Within HSE06 hybrid DFT, In3Al3P5As (Cm) is found to have an average of the 4 shortest interatomic distances from the As site of 2.497 Å.
Within r2SCAN meta-GGA, ordered Ga0.5Al0.5As (P2/m) is found to have an average of the 4 shortest interatomic distances from the As site of 2.469 Å.
SrMg2As2O8 (R-3) was studied in r2SCAN meta-GGA (remark: doubtful: two programs disagree under PBEsol), where its average of the 4 shortest interatomic distances from the As site equals 1.694 Å.
Within r2SCAN meta-GGA, Hg3AsClI2 (Pm) is found to have an average of the 4 shortest interatomic distances from the As site of 2.545 Å.
Li3AsSe3S (Cm) was studied in HSE06 hybrid DFT, where its average of the 4 shortest interatomic distances from the As site equals 2.289 Å.
Within r2SCAN meta-GGA, AuAsO4 (C2/c) (remark: doubtful: two programs disagree under PBEsol) is found to have an average of the 4 shortest interatomic distances from the As site of 1.702 Å.
Within r2SCAN meta-GGA, InGa2P2As (Cm) is found to have an average of the 4 shortest interatomic distances from the As site of 2.497 Å.